Simulation summary

With GGA-PBEsol, we obtain for Hf1 O6 Pb1 Sc2 (R3) (remark: without LO-TO splitting) a top zone-centre optical mode of 661 cm⁻¹.

With HSE06, we obtain for SiGe (P3m1) a calculated lowest direct bandgap of 1.073 eV.

With LDA, we obtain for F6 Ga1 V1 (R-3) ((0001) biaxial strain, ε = +0.75%) (remark: doubtful: it relaxed to a cell whose proportions differ from the given one's by over 8%) a magnetic moment per atom of 0.25 μB per atom.

Calculations on Ge1 N4 Sn1 Zn2 (I-4) (uniaxially strained by -0.5% along [001]) with HSE06 yield a calculated lowest direct bandgap of 2.039 eV.

Calculations on Fe1 Sn3 Ti2 (Cmmm) with SevenNet-0 (machine-learned potential) (remark: not the ground state) yield an average volume per atom of 20.9 Å3/atom.

Calculations on Ag1 Cd1 Cl3 (P-31m) with GGA-PBEsol yield a VRH shear modulus G of 5.71 GPa, a modulus of elasticity (Hill average) of 15.85 GPa, an elastic tensor component C11 of 53.76 GPa, an elastic tensor component C12 of 30.90 GPa and an elastic tensor component C13 of 12.55 GPa.

With r²SCAN, we obtain for Ca1 Cd1 Cu4 O6 (Pmm2) ((100) biaxial strain, ε = -1.5%) a softest optical mode frequency at q = 0 (negative if unstable) of 81.54 cm⁻¹.

Calculations on Ag2 Ge1 La1 Si1 (I4mm) ((001) biaxial strain, ε = -1.2%) with GGA-PBEsol yield an average volume per atom of 19.4 Å3/atom.